HSE06 on r²SCAN geometries predicts that an In atom (bonded to 4 O; 2.19 Å from the defect) at an O vacancy (charge +2; the missing O was bonded to 3 In; nearest metals In at 2.2 Å, In at 2.2 Å, In at 2.8 Å, In at 3.3 Å and In at 3.6 Å) in a-In-Zn-O (cation ratio In:Zn = 2:1) (remark: such values missed their lab check, which had only other elements; a learned potential made the glass; includes a lasting rearrangement of the glass) has a C_Q (e²qQ/h) of ¹¹⁵In of 384 MHz.
LAK on r²SCAN geometries gives an In atom (bonded to 6 O; to 5 O without the defect; 3.37 Å from the defect) at interstitial H (charge -1; as a hydroxyl; nearest metals Ga at 2.4 Å, Ga at 2.5 Å, Zn at 2.5 Å, Zn at 3.2 Å and In at 3.4 Å) in amorphous InGaZnO<sub>4</sub> with a low mass density of 4.75 g cm⁻³ (remark: such values missed their lab check, which had only other elements; a learned potential made the glass; metals trap two of the electrons, and in HSE06 such forms are almost never as stable as charge +1; includes a lasting rearrangement of the glass) a C_Q (e²qQ/h) of ¹¹⁵In of 270 MHz.